Calculated properties

Formula  Space group  Case  Functional  Volume [Å³/atom]
Li4FeOsO6  C2  -  PBE+U  9
RbLiTa<sub>2</sub>O<sub>6</sub>  Pmm2  +2% uniaxial strain along [100]  optB88-vdW  13